Calculated properties

| crystal | space group | system | functional | remark | result |
|---|---|---|---|---|---|
| HCl-modified Si(100) (0.8 HCl nm⁻² added to the bare p(2×2) buckled-dimer surface) | - | recoil ejection of Cl from the surface, individual trajectory of chlorine recoiling perpendicularly outward from the very top of the slab, initial kinetic energy 5.064 eV, 1 Cl–Si bond to the surface, 0 K, 1.18 nm² cell | r²SCAN molecular dynamics | - | highest force resisting the escape of Cl from the surface 2.53 eV/Å; upward shift of the chlorine atom where the force is largest 0.60 Å; angle between the flight direction and the surface normal as the Cl comes clear 20 degrees; lateral translational energy of Cl upon detachment from the surface 0.08 eV; instantaneous kinetic energy of the substrate atoms as the Cl breaks clear 0.25 eV; largest displacement of any substrate atom when the chlorine atom breaks free of the surface 0.37 Å |
| amorphous InGaZnO4 | - | Ga atom (bonded to 4 O; 3.72 Å from the defect) at an O vacancy holding one H (charge +1; as H on metal; the missing O was bonded to 1 Ga and 2 Zn; nearest metals Zn at 1.8 Å, Zn at 2.6 Å, Ga at 3.5 Å, Zn at 3.6 Å and Zn at 3.6 Å) | LAK on r²SCAN geometries | such values missed their lab check; a learned potential made the glass; includes a lasting rearrangement of the glass; the sign means little, as η is near 1 | gallium-71 quadrupolar coupling C_Q -6.2 MHz |
| one Ca atom on a substrate-free 1H-MoS2 single layer with an isolated S vacancy in the upper atomic plane of S | - | relaxed adsorption geometry, approach from above | r²SCAN+rVV10 | this method missed its lab check | height above the mid-plane of the sheet 2.53 Å |
| isolated Co adatom on Co(0001) with 0.25 ML of Si substituted into the surface layer | - | - | transition-state theory on RPBE | not checked against measurements; the added element's arrangement is assumed | jump rate per path along the easiest diffusion direction at 25 °C 2.2e+10 s⁻¹; jump rate per path along the easiest diffusion direction at 100 °C 5.9e+10 s⁻¹ |
| amorphous mixed oxide of indium, gallium and zinc in the atomic proportions 1:2:1 | - | interstitial H (charge 0; as H on metal; nearest metals Zn at 1.7 Å, Ga at 2.3 Å, Ga at 2.6 Å, Ga at 2.9 Å and Ga at 3.0 Å) | HSE06 on r²SCAN geometries | not checked against measurements; a learned potential made the glass; this form is never the stable one in HSE06 | RMS field spread σB of the whole In, Ga and H EPR hyperfine pattern about its center of gravity 19.7 mT; standard deviation σ of the entire In, Ga and H hyperfine pattern in ESR after removing the nucleus with the largest contribution 3.7 mT; spin-density participation ratio normalised to a cell of about 170 atoms 0.029 |
| wurtzite Al0.75Sc0.25N alloyed with Mg at 2.08% of the metal sites and O at 2.08% of the non-metal sites | - | stress-free, single Al35Sc12MgN47O special quasirandom structure, collective polarization reversal through the hexagonal-BN-like intermediate | r²SCAN+rVV10 | - | volume per cation at the transition state 21.46 Å3; lattice parameter ratio c/a of the transition-state structure 1.298; theoretical band-gap energy (at the transition state) 2.3 eV |
| rutile SnO2 | P42/mnm | Cd on Sn's site | r²SCAN with HSE06 band edges | - | ZPL (e⁻ capture at q = 0) 1.53 eV; dFC (electron capture, initial charge state 0) 0.53 eV; average phonon energy for electron capture in charge state 0 64 meV; lower-bound Huang-Rhys factor for capture of an electron by the defect with charge 0 8.2; classical electron capture barrier for charge state 0 0.48 eV; full width at half maximum of the emission band at room temperature for electron capture at charge 0 0.47 eV |
| the gas-phase ion-pair formation e⁻ + GaH2(NMe3) → GaH2⁻ + NMe3⁺ + e⁻ | - | - | CCSD(T)//ωB97X-D3(BJ) | not checked against measurements | thermodynamic threshold (T = 0 K) 7.64 eV |
| BuNH2 adsorbed on TiN(111), with a full layer of NH in the places of the next N | - | not dissociated, surface concentration 1.08E14 cm-2 | r²SCAN+rVV10 | an idealized termination | adsorption-induced deformation energy of the surface 0.03 eV; adsorbate contribution to the deformation energy 0.00 eV; interaction energy between the deformed adsorbate and the deformed surface -0.59 eV; change in nonlocal dispersion energy on adsorption -0.37 eV |
| bare W(110) | - | reaction SiMe2Cl2 → SiC2H6* + Cl* + Cl* (SiMe2Cl2 = dichlorodimethylsilane), 1.13 nm² cell, gas at 10 Pa | transition-state theory on rev-vdW-DF2//r²SCAN+rVV10 | this method missed its lab check on sticking probabilities; with estimated vibrations | log10(net TOF / s⁻¹) at 150 °C, without competing reactions 2.7; log10(net TOF / s⁻¹) at 250 °C, without competing reactions 2.2; log10(net TOF / s⁻¹) at 350 °C, without competing reactions 1.8; log10(net TOF / s⁻¹) at 450 °C, without competing reactions 1.6 |
| bare Ge(100), with buckled dimers (p(2×2)) | - | N atom (bonded to 2 H and C, and to Ge of the surface) of intact adsorbed aniline, coverage 0.78 per nm² | r²SCAN ΔSCF on r²SCAN+rVV10 geometries | - | binding energy Eb of the nitrogen 1s level with respect to the vacuum level of the surface without adsorbates (calibrated to one measured line) 405.89 eV |
| W-terminated WC-type WC(0001) / bcc W(110) junction | - | bottom layer first, 14 lower to 15 upper surface cells, strain at most 1.4%, close-packed rows parallel | RPBE | the same calculation in r2SCAN missed its lab check; an idealized interface | work of adhesion Wad of the WC (lower)/W (upper) interface 5.26 J/m^2 |
| gaseous CoCl2 | - | - | PBE0-D3(BJ) | - | dipole moment of the molecule, μ 0.00 D; HOMO level -8.91 eV; theoretical ΔE_HOMO-LUMO 5.10 eV; zero point energy 6.2 kJ mol⁻¹; standard molar entropy at 298 K 286 J/(mol K); harmonic vibrational frequency of the most intense IR band 517 cm⁻¹ |
| polar orthorhombic (Pca21) Hf0.75Zr0.25O2 with La on 12.5% of the cation sites and compensating vacancies on 3.12% of the O sites | - | fully relaxed (zero stress), one Hf21Zr7La4O62 SQS realization, single ferroelectric domain, Voigt axes 1 ∥ long lattice vector and 3 ∥ P counted from fluorite | r²SCAN+rVV10 | not checked against measurements | elastic constant C44 68 GPa; elastic constant C55 62 GPa; elastic constant C66 85 GPa |
| gas-phase dissociation IrCp(NCMe) → IrCp + MeCN | - | NCMe: acetonitrile | r²SCAN-D4//ωB97X-D3(BJ) | not checked against measurements | dissociation energy at 0 K 2.00 eV |
| elementary step MoOI2* + * → MoI2* + O* on tetragonal MoSi2(112) with Si termination | - | - | rev-vdW-DF2 | - | TS Mo···O distance (bond cleavage) 2.25 Å; absolute value of the transition-state imaginary frequency, frozen slab 69 cm⁻¹; net QTAIM charge on the adsorbate in the transition state -1.67 e; ΔZPE‡ (forward) -0.02 eV |